Calculated properties

Compound  Method  Remark  Thermodynamic threshold energy at 0 K [eV]
the gas-phase dissociative electron attachment e⁻ + MoO(NH2)2 → Mo(NH2)2⁻ + O  B2GP-PLYP-D3(BJ)//ωB97X-D3(BJ)  not checked against measurements; a ground state's spin is unsure; spin-contaminated  6.40
gas-phase dissociative electron attachment e⁻ + SnMe2F2 → SnMeF2 + CH3⁻  B2GP-PLYP-D3(BJ)//ωB97X-D3(BJ)  not checked against measurements  2.94
the gas-phase dissociative electron attachment e⁻ + Sn(iPr)(NMe2)2 → Sn(iPr)(NMe2) + NMe2⁻  B2GP-PLYP-D3(BJ)//ωB97X-D3(BJ)  not checked against measurements  0.63
the gas-phase dissociative ionization e⁻ + GaMe2(StBu) → GaMe2⁺ + StBu + 2 e⁻  r2SCAN-D4//ωB97X-D3(BJ)  not checked against measurements  9.52
gas-phase ion-pair formation e⁻ + ZnH(tBu) → Zn(tBu)⁺ + H⁻ + e⁻  r2SCAN-D4//ωB97X-D3(BJ)  not checked against measurements  9.03
gas-phase ion-pair formation e⁻ + Ti(MeCp)Br3 → Ti(MeCp)Br2⁺ + Br⁻ + e⁻  r2SCAN-D4//ωB97X-D3(BJ)  not checked against measurements  7.21
ion-pair production in the gas phase (e + OsOCl → OsCl⁺ + O⁻ + e)  ωB97M-V//ωB97X-D3(BJ)  not checked against measurements  12.99
dissociative attachment of a free electron to MoCl(CO)₅ (gas phase, products Mo(CO)₅⁻ and Cl)  r2SCAN-D4//ωB97X-D3(BJ)  not checked against measurements  0.43